At the PBEsol level, a nickel dopant on a lithium site (site 3 of 3) in Li<sub>4</sub>H<sub>8</sub>O<sub>4</sub>Br<sub>3</sub>Cl in Pm, no. 6 (with 12.5% nickel) shows an a-axis length of 5.618 Å, a length of lattice vector b of 7.689 Å, a lattice parameter c of 5.484 Å, a ⟨d⟩ from the doped site to its 2 NNs of 2.029 Å and a change in average atomic volume of -0.162 %.